Computed values

At the DFT-HSE06 level, a phosphorus-for-oxygen substitution (P(O)) (next to 3 Li and 3 Nb) in cation-ordered rock-salt lithium orthoniobate (1 in 16) shows a calculated largest energy gap near the Fermi level of 1.844 eV, a calculated occupied-unoccupied gap of 1.402 eV, a total spin moment per cell of 1 Bohr magnetons and a largest single-site spin moment (m_max) of 0.327 Bohr magnetons.
According to r2SCAN+rVV10, a lithium-for-titanium substitution (Li(Ti)) in C15 TiCr2 (1 in 8) has a DOS near EF (about ±0.4 eV) of 0.855 states/eV per atom.
At the MVS level, a NbSiC2(100) slab (space group Pmn2_1) (9.5 Å film) shows a DOS near EF (about ±0.2 eV) of 0.260 states/eV per atom.
At the DFT-r2SCAN level, Ti6RuSi11 (space group P1) (middle pair) shows a DOS near EF (about ±0.4 eV) of 0.451 states/eV per atom and an energy of the pair relative to the two isolated defects of -0.563 eV.
At the DFT-HSE06 level, Ag2BiAlS4 (space group Pmn2_1) shows a calculated largest energy gap near the Fermi level of 2.022 eV and a calculated occupied-unoccupied gap of 2.022 eV.
According to DFT-r2SCAN, Cd substituting for Bi in Zr4Bi3 (space group I-43d) (1 in 12) has a substitution energy of 0.89 eV.
According to DFT-HSE06, a vanadium-for-titanium substitution (5-fold site) in Ti3SiO8 (space group Cm) (1 in 9) has a unit cell dimension a of 11.90 Å, a b-axis length of 3.647 Å, a cell length c of 6.361 Å, an average nearest-neighbor distance at the 5-coordinate dopant site of 1.868 Å and a lattice volume change on a per-atom basis of -0.352 %.
According to DFT-r2SCAN, CoNi3Cu4 (space group R3m) has a calculated band gap of 0.00 eV.
According to r2SCAN+D3(BJ), Sc6Cd5Si (space group Cmmm) has a formation energy of -0.41 eV atom⁻¹.
According to PBEsol+DMFT, Y5TaNbO12 (space group C2) has a largest long-lived d-shell local moment in the paramagnetic state of 0.148 Bohr magnetons, a maximum short-time (τ = 0) d-shell moment of 1.426 Bohr magnetons and a quasiparticle mass renormalisation of 1.225.
At the DFT-HSE06 level, a tin-for-mercury substitution (Sn(Hg)) in stannite-type Cu2HgSiTe4 (1 in 4) (remark: doubtful) shows a total spin moment per cell of 0.000 Bohr magnetons.
According to GAM, Ca6S2OCl6 (space group P-31m) (remark: doubtful: it includes the strain energy of another functional's geometry) has an E_mix (ref. Ca2SCl2 and Ca2OCl2, both P-3m1) of 27.88 meV atom⁻¹.